DFT results

Compound  System  Method  Remark  Result
low-density amorphous structure of InGaZnO4 at 5.24 grams per cubic centimetre  In atom (bonded to 6 O at 2.10 to 2.39 Å), pristine structure from quench run 7  r2SCAN  such values missed their lab check, which had only other elements; a learned potential made the glass  ¹¹⁵In NMR quadrupolar coupling parameter C_Q 140 MHz; asymmetry parameter η of the electric field gradient tensor 0.33
amorphous In2O3 (a-In2O3)  In atom (with a share of the trapped electrons; neighbours O at 2.16, 2.19, 2.24, 2.28 and 2.36 Å; nearest metal In at 3.07 Å; 1.8 Å from the defect) at an O vacancy (charge 0; the missing O was bonded to 4 In; nearest metals In at 1.6 Å, In at 1.8 Å, In at 2.4 Å, In at 2.5 Å and In at 3.7 Å)  r2SCAN  such values missed their lab check, which had only other elements; a learned potential made the glass  ¹¹⁵In NMR quadrupolar coupling parameter C_Q 133 MHz; asymmetry parameter η of the electric field gradient tensor 0.58
non-crystalline In–Ga–Zn oxide with [In]:[Ga]:[Zn] = 5:1:3  In atom (bonded to 5 O; 3.69 Å from the defect) at an O vacancy (charge +2; the missing O was bonded to 3 In and 1 Zn; nearest metals In at 2.3 Å, In at 2.3 Å, Zn at 2.6 Å, In at 2.6 Å and In at 3.7 Å)  r2SCAN  such values missed their lab check, which had only other elements; a learned potential made the glass  ¹¹⁵In NMR quadrupolar coupling parameter C_Q -309 MHz; asymmetry parameter η of the electric field gradient tensor 0.87
amorphous In-Ga-Zn oxide (In:Ga:Zn = 1:3:6)  In atom (bonded to 5 O and 1 H; to 5 O without the defect; 2.44 Å from the defect) at interstitial H (charge -1; as H on metal; nearest metals Ga at 1.6 Å, In at 2.4 Å, Zn at 2.9 Å, Ga at 2.9 Å and Ga at 3.0 Å)  LAK on r²SCAN geometries  such values missed their lab check, which had only other elements; a learned potential made the glass; usually not the lowest form at this charge  ¹¹⁵In NMR quadrupolar coupling parameter C_Q 301 MHz
non-crystalline In–Ga–Zn oxide with [In]:[Ga]:[Zn] = 10:1:1  In atom (bonded to 5 O at 2.06 to 2.21 Å) (the 3rd highest in coupling of 3 such), pristine structure from quench run 1  LAK on r²SCAN geometries  such values missed their lab check, which had only other elements; a learned potential made the glass  ¹¹⁵In NMR quadrupolar coupling parameter C_Q -278 MHz
non-crystalline In–Ga–Zn oxide with [In]:[Ga]:[Zn] = 4:2:3  In atom (bonded to 6 O; 3.02 Å from the defect) at interstitial H (charge -1; as a hydroxyl; nearest metals Zn at 2.4 Å, In at 2.6 Å, In at 2.6 Å, In at 3.0 Å and In at 3.0 Å)  r2SCAN  such values missed their lab check, which had only other elements; a learned potential made the glass; it may ionize in a larger cell; metals trap two of the electrons, and in HSE06 such forms are almost never as stable as charge +1; includes a lasting rearrangement of the glass; the sign means little, as η is near 1  ¹¹⁵In NMR quadrupolar coupling parameter C_Q -55 MHz; asymmetry parameter η of the electric field gradient tensor 0.94
non-crystalline In–Ga–Zn oxide with [In]:[Ga]:[Zn] = 2:1:1  In atom (bonded to 6 O at 2.10 to 2.29 Å), pristine structure from quench run 6  r2SCAN  such values missed their lab check, which had only other elements; a learned potential made the glass  ¹¹⁵In NMR quadrupolar coupling parameter C_Q 130 MHz; asymmetry parameter η of the electric field gradient tensor 0.62
non-crystalline In–Ga–Zn oxide with [In]:[Ga]:[Zn] = 3:1:2  In atom (bonded to 5 O at 2.03 to 2.32 Å), pristine structure from quench run 6  LAK on r²SCAN geometries  such values missed their lab check, which had only other elements; a learned potential made the glass  ¹¹⁵In NMR quadrupolar coupling parameter C_Q -113 MHz
non-crystalline In–Ga–Zn oxide with [In]:[Ga]:[Zn] = 5:1:6  In atom (bonded to 6 O; 3.79 Å from the defect) at an O vacancy holding two H (charge +2; as one H on metal and a hydroxyl; the missing O was bonded to 1 In, 1 Ga and 1 Zn; nearest metals Zn at 1.7 Å, Ga at 2.0 Å, In at 2.8 Å, Zn at 3.3 Å and Zn at 3.3 Å)  r2SCAN  such values missed their lab check, which had only other elements; a learned potential made the glass  ¹¹⁵In NMR quadrupolar coupling parameter C_Q -133 MHz; asymmetry parameter η of the electric field gradient tensor 0.64
amorphous In-Ga-Zn oxide (In:Ga:Zn = 4:1:1)  In atom (bonded to 7 O; to 6 O without the defect; 2.88 Å from the defect) at interstitial H (charge -1; as a hydroxyl; nearest metals In at 2.4 Å, In at 2.5 Å, In at 2.8 Å, In at 2.9 Å and In at 2.9 Å)  LAK on r²SCAN geometries  such values missed their lab check, which had only other elements; a learned potential made the glass; it may ionize in a larger cell; metals trap two of the electrons, and in HSE06 such forms are almost never as stable as charge +1; includes a lasting rearrangement of the glass  ¹¹⁵In NMR quadrupolar coupling parameter C_Q 201 MHz
non-crystalline In–Ga–Zn oxide with [In]:[Ga]:[Zn] = 3:1:1  In atom (bonded to 6 O; 3.78 Å from the defect) at interstitial H (charge -1; as H on metal; nearest metals In at 2.0 Å, In at 2.0 Å, In at 2.8 Å, In at 2.9 Å and In at 3.0 Å)  HSE06 on r²SCAN geometries  such values missed their lab check, which had only other elements; a learned potential made the glass; usually not the lowest form at this charge; includes a lasting rearrangement of the glass  ¹¹⁵In NMR quadrupolar coupling parameter C_Q 206 MHz
amorphous oxide of In and Zn in the atomic ratio 5:1  In atom (with a share of the trapped electrons; neighbours O at 2.12, 2.16 and 2.23 Å; nearest metal In at 2.84 Å; 2.12 Å from the defect) at an O vacancy (charge 0; the missing O was bonded to 4 In; nearest metals In at 2.1 Å, In at 2.2 Å, In at 2.6 Å, In at 2.7 Å and Zn at 3.3 Å)  LAK on r²SCAN geometries  such values missed their lab check, which had only other elements; a learned potential made the glass; the structure isn't a minimum in HSE06; the sign means little, as η is near 1  ¹¹⁵In NMR quadrupolar coupling parameter C_Q -184 MHz; asymmetry parameter η of the electric field gradient tensor 0.88